Computed values

We ran DFT (PBE) on W2Co2CuAl3 [Pmmm] and found that its average DOS within approximately ±0.2 eV of the Fermi level is 0.780 states/eV per atom.
We ran rSCAN on Nb and found that its average DOS within approximately ±0.2 eV of the Fermi level is 1.488 states/eV per atom and its mean carrier speed at the Fermi energy is 5.735 10⁵ m/s.
When Co3ZrB2 [P6/mmm] is calculated with DFT (PBE), the average DOS within approximately ±0.2 eV of the Fermi level is 0.540 states/eV per atom.
We ran GFN1-xTB (tight binding) on Si2CGe [P3m1] (-3.6% [0001] uniaxial strain) and found that its average DOS within approximately ±0.2 eV of the Fermi level is 0.052 states/eV per atom, its strain energy is 16.52 meV/atom and its σ_uniaxial (tensile > 0) is -8.799 GPa.
We ran DFT (PBEsol) on NiPtFe2 [Pmmm] (+2.4% [010] uniaxial strain) and found that its average DOS within approximately ±0.2 eV of the Fermi level is 0.644 states/eV per atom, its mean carrier speed at the Fermi energy is 4.101 10⁵ m/s, its degree of spin polarisation around E_F is -39.51 %, its largest atomic spin magnetic moment is 2.684 μB, its strain energy is 4.365 meV/atom and its σ_uniaxial (tensile > 0) is 4.947 GPa.
We ran DFT (PBEsol) on La2NiSnO6 [P4/mmm] (on the lattice of La2NiGeO6) and found that its average DOS within approximately ±0.2 eV of the Fermi level is 0.160 states/eV per atom and its degree of spin polarisation around E_F is 9.15 %.
We ran PBE+SOC on HfPt2Si [P21/m] and found that its average DOS within approximately ±0.2 eV of the Fermi level is 0.432 states/eV per atom.
We ran rev-vdW-DF2 on Mn2PbGeO6 [P4mm] (remark: doubtful) and found that its average DOS within approximately ±0.2 eV of the Fermi level is 0.145 states/eV per atom and its degree of spin polarisation around E_F is 73.59 %.
We ran DFT (PBEsol) on L12 Co3Ta (under biaxial strain of +0.75% in the (110) plane) and found that its average DOS within approximately ±0.2 eV of the Fermi level is 0.991 states/eV per atom, its mean carrier speed at the Fermi energy is 2.536 10⁵ m/s, its strain energy is 2.132 meV/atom and its avg. in-plane stress (+ = tension) is 4.104 GPa.
When Cd2SSe [P4/mmm] (at 8 GPa) is calculated with PBE+D3, the average DOS within approximately ±0.2 eV of the Fermi level is 0.096 states/eV per atom.
When δ-TiCu [P4/mmm] (+3.6% uniaxial strain along [100]) is calculated with vdW-DF-cx (remark: doubtful: the average over energy may be far from the value at the Fermi level itself, and can even change the other way), the average DOS within approximately ±0.2 eV of the Fermi level is 1.133 states/eV per atom.
We ran DFT (r2SCAN) on CsCl-type MnAu (remark: not the ground state) and found that its average DOS within approximately ±0.2 eV of the Fermi level is 0.409 states/eV per atom, its mean carrier speed at the Fermi energy is 9.293 10⁵ m/s, its degree of spin polarisation around E_F is -32.45 %, its G_VRH is 33.37 GPa, its Hill Young's modulus E_H is 91.74 GPa and its elastic stiffness coefficient c11 is 136.7 GPa.
We ran DFT (r2SCAN) on NiMo [P4/mmm] and found that its average DOS within approximately ±0.2 eV of the Fermi level is 0.951 states/eV per atom, its degree of spin polarisation around E_F is -36.67 % and its largest atomic spin magnetic moment is 0.681 μB.
We ran DFT (PBE) on PtFe [R-3m] and found that its average DOS within approximately ±0.2 eV of the Fermi level is 0.815 states/eV per atom, its mean carrier speed at the Fermi energy is 4.250 10⁵ m/s, its degree of spin polarisation around E_F is -54.95 % and its largest atomic spin magnetic moment is 2.892 μB. As measured, PtFe (CuAuI type, P4/mmm) has an ordered moment of 2.8 μB (for Fe, 300 K, atomically ordered).
When cubic perovskite NbSrO3 (+0.8% [111] uniaxial strain) is calculated with DFT (PBEsol) (remark: doubtful), the average DOS within approximately ±0.2 eV of the Fermi level is 0.237 states/eV per atom.
We ran DFT (PBE) on diamond-cubic Ge [Fd-3m] and found that its average DOS within approximately ±0.2 eV of the Fermi level is 0.030 states/eV per atom, its G_VRH is 43.56 GPa, its Hill Young's modulus E_H is 104.9 GPa, its elastic stiffness coefficient c11 is 102.5 GPa, its elastic stiffness coefficient c12 is 37.44 GPa and its elastic stiffness coefficient c44 is 52.95 GPa. When Ge (Fd-3m) is measured, the shear modulus is 54.8 GPa, the Young's modulus is 130 GPa, the C11 is 129 GPa (single crystal, 300 K), the C12 is 48.3 GPa (single crystal, 298 K, adiabatic) and the C44 is 67.1 GPa (single crystal, 298 K).
When GaInN2 [P4/mmm] (in the InScN2 lattice) is calculated with DFT (PBEsol) (remark: doubtful), the average DOS within approximately ±0.2 eV of the Fermi level is 0.140 states/eV per atom.
We ran PBE+D2 on Sn2LiSi4 [Amm2] (remark: doubtful) and found that its average DOS within approximately ±0.2 eV of the Fermi level is 0.427 states/eV per atom.
When RhIrNiAl [R3m] is calculated with optB88-vdW, the average DOS within approximately ±0.2 eV of the Fermi level is 1.337 states/eV per atom.
We ran AM05 on NbFeBa2O6 [P4/mmm] (under biaxial strain of -1.6% in the (110) plane) and found that its average DOS within approximately ±0.2 eV of the Fermi level is 0.269 states/eV per atom, its degree of spin polarisation around E_F is -36.55 % and its largest atomic spin magnetic moment is 3.189 μB.
When Ti3ScN4 [Pm-3m] is calculated with DFT (PBEsol), the average DOS within approximately ±0.2 eV of the Fermi level is 0.393 states/eV per atom, the G_VRH is 183.8 GPa, the Hill Young's modulus E_H is 451.1 GPa, the elastic stiffness coefficient c11 is 554.3 GPa, the elastic stiffness coefficient c12 is 135.7 GPa and the elastic stiffness coefficient c44 is 168.6 GPa.
When MnP-type WP [Pnma] (+0.5% [100] uniaxial strain) is calculated with DFT-LDA, the average DOS within approximately ±0.2 eV of the Fermi level is 0.424 states/eV per atom.
We ran DFT (r2SCAN) on Ga2CdAs2 [Cmmm] (pressurized to 2 GPa) (remark: doubtful) and found that its average DOS within approximately ±0.2 eV of the Fermi level is 0.368 states/eV per atom.
We ran WC on RuZrSi [P-62m] (applied [1-100]–[11-20] shear of +4.5%) and found that its average DOS within approximately ±0.2 eV of the Fermi level is 0.451 states/eV per atom.